Crystal & System & Functional & Remark & Result \\
\hline
In$_{2}$O$_{3}$ (amorphous) & In atom (bonded to 5 O at 2.08 to 2.21 Å) (the 2nd highest in coupling of 3 such), quenched sample no. 1, free of defects & HSE06 on r2SCAN geometries & such values missed their lab check, which had only other elements; a learned potential made the glass & C_Q(¹¹⁵In) 160 MHz \\
a-In-Zn-O (cation ratio In:Zn = 1:1) & In atom (bonded to 6 O at 2.08 to 2.30 Å), quenched sample no. 3, free of defects & HSE06 on r2SCAN geometries & such values missed their lab check, which had only other elements; a learned potential made the glass & C_Q(¹¹⁵In) -200 MHz \\
low-density a-InGaZnO$_{4}$ (ρ = 5.53 g/cm³) & In atom (bonded to 5 O; 3.65 Å from the defect) at interstitial H (charge -1; as H on metal; nearest metals Zn at 1.7 Å, Zn at 1.9 Å, Zn at 2.1 Å, Ga at 2.7 Å and Zn at 2.7 Å) & DFT (r2SCAN) & such values missed their lab check, which had only other elements; a learned potential made the glass; usually not the lowest form at this charge; the sign means little, as η is near 1 & C_Q(¹¹⁵In) 225 MHz; asymmetry parameter η of the electric field gradient tensor 0.92 \\
a-In–Ga–Zn–O with cation ratio In:Ga:Zn = 4:2:3 & In atom (bonded to 6 O at 2.10 to 2.29 Å), quenched sample no. 1, free of defects & HSE06 on r2SCAN geometries & such values missed their lab check, which had only other elements; a learned potential made the glass & C_Q(¹¹⁵In) -113 MHz \\
a-In–Ga–Zn–O with cation ratio In:Ga:Zn = 2:1:2 & In atom (bonded to 5 O; 2.50 Å from the defect) at interstitial H (charge +1; as a hydroxyl; nearest metals In at 2.5 Å, Ga at 2.7 Å, In at 2.7 Å, In at 2.9 Å and Ga at 2.9 Å) & HSE06 on r2SCAN geometries & such values missed their lab check, which had only other elements; a learned potential made the glass & C_Q(¹¹⁵In) -320 MHz \\
a-In–Ga–Zn–O with cation ratio In:Ga:Zn = 10:1:1 & In atom (bonded to 5 O; 3.32 Å from the defect) at interstitial H (charge -1; as H on metal; nearest metals In at 1.8 Å, In at 1.8 Å, In at 3.2 Å, In at 3.3 Å and In at 3.5 Å) & DFT (r2SCAN) & such values missed their lab check, which had only other elements; a learned potential made the glass; usually not the lowest form at this charge; includes a lasting rearrangement of the glass; the sign means little, as η is near 1 & C_Q(¹¹⁵In) -159 MHz; asymmetry parameter η of the electric field gradient tensor 0.90 \\
a-In–Ga–Zn–O with cation ratio In:Ga:Zn = 3:1:1 & In atom (bonded to 5 O and 1 H; to 6 O without the defect; 2.37 Å from the defect) at an O vacancy holding one H (charge -1; as H on metal; the missing O was bonded to 3 In and 1 Ga; nearest metals Ga at 1.4 Å, In at 2.0 Å, In at 2.5 Å, In at 3.6 Å and Ga at 3.9 Å) & LAK on r2SCAN geometries & such values missed their lab check, which had only other elements; a learned potential made the glass; metals trap two of the electrons, and in HSE06 such forms are almost never as stable as charge +1 & C_Q(¹¹⁵In) -227 MHz \\
a-In–Ga–Zn–O with cation ratio In:Ga:Zn = 3:1:2 & In atom (bonded to 5 O; 3.78 Å from the defect) at an O vacancy (charge 0; the missing O was bonded to 1 In and 3 Zn; nearest metals In at 1.7 Å, Zn at 2.0 Å, Zn at 2.3 Å, Zn at 2.5 Å and Zn at 3.4 Å) & LAK on r2SCAN geometries & such values missed their lab check, which had only other elements; a learned potential made the glass; it may ionize in a larger cell & C_Q(¹¹⁵In) 163 MHz \\
a-In-Ga-O (cation ratio In:Ga = 3:1) & In atom (bonded to 5 O at 2.01 to 2.23 Å), quenched sample no. 4, free of defects & LAK on r2SCAN geometries & such values missed their lab check, which had only other elements; a learned potential made the glass & C_Q(¹¹⁵In) -286 MHz \\
a-In–Ga–Zn–O with cation ratio In:Ga:Zn = 5:1:6 & In atom (bonded to 5 O and 1 H; to 5 O without the defect; 2.36 Å from the defect) at an O vacancy holding two H (charge 0; as two H on metals; the missing O was bonded to 3 In; nearest metals In at 2.0 Å, In at 2.4 Å, In at 2.5 Å, In at 2.6 Å and In at 3.1 Å) & DFT (r2SCAN) & such values missed their lab check, which had only other elements; a learned potential made the glass; includes a lasting rearrangement of the glass & C_Q(¹¹⁵In) -262 MHz; asymmetry parameter η of the electric field gradient tensor 0.52 \\
a-In-Zn-O (cation ratio In:Zn = 5:1) & In atom (with a share of the trapped electrons; neighbours O at 2.09, 2.13, 2.24, 2.30 and 2.48 Å; nearest metal In at 2.82 Å; 5.06 Å from the defect) at interstitial H (charge -1; as a hydroxyl; nearest metals In at 2.4 Å, In at 2.6 Å, In at 2.6 Å, In at 2.9 Å and In at 3.0 Å) & LAK on r2SCAN geometries & such values missed their lab check, which had only other elements; a learned potential made the glass; it may ionize in a larger cell; metals trap two of the electrons, and in HSE06 such forms are almost never as stable as charge +1; includes a lasting rearrangement of the glass & C_Q(¹¹⁵In) 263 MHz; asymmetry parameter η of the electric field gradient tensor 0.65 \\
amorphous In-Ga-Zn oxide (In:Ga:Zn = 2:1:1) & In atom (bonded to 5 O; 3.93 Å from the defect) at an O vacancy (charge 0; the missing O was bonded to 1 In, 1 Ga and 1 Zn; nearest metals Ga at 1.5 Å, In at 1.9 Å, Zn at 2.5 Å, Ga at 3.4 Å and Zn at 3.5 Å) & DFT (r2SCAN) & such values missed their lab check, which had only other elements; a learned potential made the glass & C_Q(¹¹⁵In) -340 MHz; asymmetry parameter η of the electric field gradient tensor 0.21 \\
a-In–Ga–Zn–O with cation ratio In:Ga:Zn = 1:3:2 & In atom (bonded to 4 O and 1 H; to 5 O without the defect; 1.76 Å from the defect) at an O vacancy holding one H (charge -1; as H on metal; the missing O was bonded to 2 In and 1 Ga; nearest metals Ga at 1.8 Å, In at 1.8 Å, In at 2.0 Å, Ga at 3.2 Å and Ga at 3.2 Å) & HSE06 on r2SCAN geometries & such values missed their lab check, which had only other elements; a learned potential made the glass; it may ionize in a larger cell; metals trap two of the electrons, and in HSE06 such forms are almost never as stable as charge +1 & C_Q(¹¹⁵In) 252 MHz \\
a-In–Ga–Zn–O with cation ratio In:Ga:Zn = 5:1:3 & In atom (bonded to 5 O; 3.81 Å from the defect) at interstitial H (charge -1; as H on metal; nearest metals In at 1.9 Å, In at 1.9 Å, In at 2.5 Å, In at 2.8 Å and Zn at 3.3 Å) & DFT (r2SCAN) & such values missed their lab check, which had only other elements; a learned potential made the glass; usually not the lowest form at this charge & C_Q(¹¹⁵In) 145 MHz; asymmetry parameter η of the electric field gradient tensor 0.87 \\
a-In–Ga–Zn–O with cation ratio In:Ga:Zn = 1:1:4 & In atom (bonded to 5 O at 2.12 to 2.20 Å), quenched sample no. 1, free of defects & DFT (r2SCAN) & such values missed their lab check, which had only other elements; a learned potential made the glass & C_Q(¹¹⁵In) 210 MHz; asymmetry parameter η of the electric field gradient tensor 0.49 \\
a-In–Ga–Zn–O with cation ratio In:Ga:Zn = 4:1:1 & In atom (bonded to 6 O; 3.99 Å from the defect) at an O vacancy holding one H (charge +1; as H on metal; the missing O was bonded to 3 In and 1 Zn; nearest metals In at 2.0 Å, In at 2.2 Å, Zn at 2.3 Å, In at 2.4 Å and Zn at 3.2 Å) & DFT (r2SCAN) & such values missed their lab check, which had only other elements; a learned potential made the glass & C_Q(¹¹⁵In) 208 MHz; asymmetry parameter η of the electric field gradient tensor 0.82 \\
amorphous In-Ga-Zn oxide (In:Ga:Zn = 3:2:1) & In atom (bonded to 6 O at 2.09 to 2.26 Å), defect-free, quenched sample 1 & LAK on r2SCAN geometries & such values missed their lab check, which had only other elements; a learned potential made the glass & C_Q(¹¹⁵In) -158 MHz \\
a-In-Ga-O (cation ratio In:Ga = 1:1) & In atom (bonded to 6 O; to 5 O without the defect; 2.97 Å from the defect) at an O vacancy holding two H (charge +2; as one H on metal and a hydroxyl; the missing O was bonded to 1 In and 2 Ga; nearest metals In at 2.0 Å, Ga at 2.2 Å, Ga at 2.2 Å, Ga at 3.2 Å and In at 3.3 Å) & LAK on r2SCAN geometries & such values missed their lab check, which had only other elements; a learned potential made the glass; the structure isn't a minimum in HSE06 & C_Q(¹¹⁵In) -312 MHz \\
a-In–Ga–Zn–O with cation ratio In:Ga:Zn = 2:2:1 & In atom (bonded to 6 O; 2.63 Å from the defect) at interstitial H (charge -1; as a hydroxyl; nearest metals Zn at 2.5 Å, In at 2.6 Å, In at 2.6 Å, Zn at 2.9 Å and Ga at 3.0 Å) & LAK on r2SCAN geometries & such values missed their lab check, which had only other elements; a learned potential made the glass; metals trap two of the electrons, and in HSE06 such forms are almost never as stable as charge +1; includes a lasting rearrangement of the glass & C_Q(¹¹⁵In) -170 MHz \\
a-In–Ga–Zn–O with cation ratio In:Ga:Zn = 1:2:1 & In atom (bonded to 5 O; 3.75 Å from the defect) at an O vacancy (charge +2; the missing O was bonded to 1 In and 2 Ga; nearest metals In at 1.8 Å, Ga at 1.9 Å, Ga at 2.2 Å, Ga at 3.5 Å and Zn at 3.7 Å) & LAK on r2SCAN geometries & such values missed their lab check, which had only other elements; a learned potential made the glass; includes a lasting rearrangement of the glass & C_Q(¹¹⁵In) -176 MHz \\